DFT results

At the optB86b-vdW on r2SCAN geometries level, Cu dissolved in Ti₅Si₃ (space group P6₃/mcm) (element-rich limits at μi = μi(pure element) or where a vacancy formation energy reaches zero, other compounds neglected) (remark: the same calculation in r2SCAN missed its lab check) shows an equilibrium activation energy for diffusion by the Ti vacancy mechanism, relative to its most stable site (Ti-rich limit) of 6.69 eV and an activation energy for Ti-vacancy-mediated diffusion at equilibrium under Si-rich conditions, referenced to the most stable site of 3.83 eV.